Compound; Case; Method; Remark; Transition level (+/−) below Ec [eV]
substitutional fluorine impurity (F_O) in amorphous InGaZnO4; 3-fold O site, pre-defect distances 1.83/1.85 Å to Ga and 1.96 Å to Zn; HISS; "a learned potential made the glass; not checked against measurements; one site in one model; the ion has left its site, so it's more like an interstitial near a neutral vacancy"; -0.34